Task: estimate the r2SCAN ΔSCF on r2SCAN+rVV10 geometries result for an O atom (bonded to O, and to Rh of the surface; one of 2 alike) of intact adsorbed O3 on bare Rh(111) (coverage 1.01 per nm²) (remark: at best metastable, as a reacted form is lower).
Answer: binding energy Eb of the oxygen 1s level with respect to the Fermi energy after calibration to one experimental line 530.44 eV

Q: What does RPBE ΔSCF on r2SCAN+rVV10 geometries give for an O atom (bonded to C and P; one of 3 alike) of gaseous trimethoxyphosphine (P(OMe)3) (isolated, in vacuum)?
A: The O 1s XPS binding energy on the vacuum scale with single-line experimental calibration is 538.11 eV and the oxygen 1s core-electron binding energy shift (ΔCEBE) from O bonded to 2 H in gaseous H₂O is -1.79 eV.

Task: estimate the PBEsol ΔSCF on r2SCAN+rVV10 geometries result for a surface O atom (bonded to H and Si; donating an H bond to O; 0.3 Å below the surface's top heavy atom; one of 8 alike) of α-cristobalite SiO₂ (101) with silanol number αOH = 4.9 nm⁻² (single silanols) (remark: its lab check passed, but had no case like this).
Answer: O 1s XPS binding energy on the vacuum scale with single-line experimental calibration 538.46 eV and binding energy offset of the oxygen 1s photoemission peak from the substrate's own peak 0.52 eV

Q: What does PBEsol ΔSCF on r2SCAN+rVV10 geometries give for an O atom (bonded to C and Si, and to Ru of the surface; one of 3 alike) of intact adsorbed Si(OEt)4 on adsorbate-free Ru(0001) (areal coverage of 0.99 per square nanometer) (remark: its lab check passed, but had no case like this; the hole is probably overscreened in this small cell)?
A: The binding energy Eb of the oxygen 1s level with respect to the Fermi energy after calibration to one experimental line is 533.13 eV.

Task: estimate the LAK ΔSCF on r2SCAN geometries result for an O atom (bonded to 4 Hf at 2.10 to 2.35 Å; 3.9 Å into the monoclinic HfO2(010) from the electrode's outer plane) in a stack of monoclinic HfO2(010) between W(110) electrodes (remark: atoms' shifts narrowly missed their lab check; one small model of the interface; the oxide's binding energies are probably too high).
Answer: binding energy of the oxygen 1s core level from the Fermi energy, calibrated using one experimental line 531.12 eV

Task: estimate the PBEsol ΔSCF on r2SCAN+rVV10 geometries result for an O atom (in O3Ru; bonded to Ru, and to 3 Cu of the surface; one of 2 alike) of the adsorbed product of the step RuO4 → RuO3* + O* on adsorbate-free Cu(111) (areal coverage of 1.14 per square nanometer) (remark: its lab check passed, but had no case like this; the product may have lower forms).
Answer: binding energy Eb of the oxygen 1s level with respect to the Fermi energy after calibration to one experimental line 530.12 eV

Task: estimate the HSE06 ΔSCF on r2SCAN+rVV10 geometries result for an O atom (bonded to C) of intact adsorbed CO on non-crystalline InGaZnO₄ carrying 6.9 OH per nm² of surface (areal coverage of 0.86 per square nanometer) (remark: its lab check passed, but had no case like this; one small patch, and a learned potential made the glass; the surface is metastable, as it has a lower form; at best metastable, as a reacted form is lower; a bond of the surface opens).
Answer: O 1s BE (vs. E_vac of the adsorbate-free surface, one-point calibration to experiment) 536.30 eV and binding energy offset of the oxygen 1s photoemission peak from the substrate's own peak 1.76 eV

Task: estimate the r2SCAN ΔSCF on r2SCAN+rVV10 geometries result for an O atom (bonded to C and Si, and to Ru of the surface) of intact adsorbed SiMe3(OMe) on clean RuAl(110) surface (areal coverage of 1.00 per square nanometer) (remark: its lab check passed, but had no case like this; at best metastable, as a reacted form is lower).
Answer: binding energy Eb of the oxygen 1s level with respect to the Fermi energy after calibration to one experimental line 532.67 eV

Q: What does LAK ΔSCF on r2SCAN geometries give for an O atom (bonded to 4 Hf at 2.15 to 2.40 Å; 4.3 Å into the monoclinic HfO2(010) from the electrode's outer plane) in a stack of monoclinic HfO2(010) between TiN(001) electrodes with 3.7 more O per nm² (remark: atoms' shifts narrowly missed their lab check; one small model of the interface; the oxide's binding energies are probably too high)?
A: The binding energy of the oxygen 1s core level from the Fermi energy, calibrated using one experimental line is 531.15 eV.

Q: What does RPBE ΔSCF on r2SCAN+rVV10 geometries give for an O atom (bonded to Mo, and to Si and Co of the surface; one of 2 alike) of intact adsorbed MoO2Cl2 on bare CoSi₂(111) slab whose topmost trilayer is Si–Co–Si (areal coverage of 0.91 per square nanometer) (remark: its lab check passed, but had no case like this; partly dissociated, with a bond stretched by over 18%)?
A: The binding energy Eb of the oxygen 1s level with respect to the Fermi energy after calibration to one experimental line is 530.37 eV.

Task: estimate the PBEsol ΔSCF on r2SCAN+rVV10 geometries result for an O atom (in C10H14IrO4; bonded to C and Ir; O-C 1.29 Å, O-Ir 2.05 Å) of the adsorbed product of the step O-H* + Ir(acac)3 → O-Ir(acac)2* + Hacac on hydroxyl-terminated α-Al₂O₃(0001) at a bridging OH coverage of 15.3 nm⁻² (areal coverage of 0.73 per square nanometer) (remark: its lab check passed, but had no case like this; the product may have lower forms).
Answer: O 1s BE (vs. E_vac of the adsorbate-free surface, one-point calibration to experiment) 535.95 eV and binding energy offset of the oxygen 1s photoemission peak from the substrate's own peak 1.61 eV

Q: What does r2SCAN ΔSCF on r2SCAN+rVV10 geometries give for a surface O atom (bonded to 2 Zr, and to Hf of the adsorbate; 0.7 Å below the adsorbate-free surface's top heavy atom) beside the adsorbed product of the step O-H* + HfCl4 → O-HfCl3* + HCl on hydroxylated monoclinic ZrO2(001), with 7.5 bridging OH per nm² (coverage 0.93 per nm²) (remark: its lab check passed, but had no case like this; the product may have lower forms)?
A: The O 1s BE (vs. E_vac of the adsorbate-free surface, one-point calibration to experiment) is 534.81 eV, the binding energy offset of the oxygen 1s photoemission peak from the substrate's own peak is -0.21 eV, the initial-state O 1s chemical shift referenced to the substrate signal is -0.32 eV and the final-state contribution to the O 1s core-level shift relative to the substrate peak is 0.11 eV.

Q: What does r2SCAN ΔSCF give for an O atom (bonded to 2 Hf at 2.14 to 2.29 Å and 3 Ti at 2.17 to 2.47 Å; 1.5 Å outside the electrode's outer plane that the polarization points towards) in a stack of orthorhombic Hf₀.₅Zr₀.₅O₂ capacitor with TiN(111) electrodes and an excess of 5.6 oxygen atoms per nm² (remark: atoms' shifts narrowly missed their lab check; one small model of the interface; the oxide has a head-to-head domain wall; the oxide's binding energies are probably too high)?
A: The binding energy of the oxygen 1s core level from the Fermi energy, calibrated using one experimental line is 531.78 eV.

Task: estimate the HSE06 ΔSCF on r2SCAN+rVV10 geometries result for a surface O atom (bonded to 3 Ge; 3.1 Å below the surface's top heavy atom; one of 6 alike) of surface-fluorinated rutile GeO₂(110) (5.6 F_t and 5.6 F_br per nm²) (remark: its lab check passed, but had no case like this).
Answer: O 1s XPS binding energy on the vacuum scale with single-line experimental calibration 539.86 eV and binding energy offset of the oxygen 1s photoemission peak from the substrate's own peak 0.44 eV

Q: What does LAK ΔSCF on r2SCAN geometries give for the mean line of the regular O atoms 3 to 5.5 Å from the metal in the amorphous HfO2 in a stack of amorphous HfO2 between Ru(0001) electrodes (remark: one small model of the interface; the stack has a lower, rebuilt form; the oxide's binding energies are probably too high)?
A: The binding energy of the oxygen 1s core level from the Fermi energy, calibrated using one experimental line is 530.26 eV.

Task: estimate the HSE06 ΔSCF on r2SCAN+rVV10 geometries result for a surface O atom (bonded to 3 Ta; 2.8 Å below the surface's top heavy atom) of non-crystalline Ta₂O₅ carrying 4.7 OH per nm² of surface (remark: its lab check passed, but had no case like this; one small patch, and a learned potential made the glass; the surface is metastable, as it has a lower form).
Answer: O 1s XPS binding energy on the vacuum scale with single-line experimental calibration 535.69 eV and binding energy offset of the oxygen 1s photoemission peak from the substrate's own peak 0.37 eV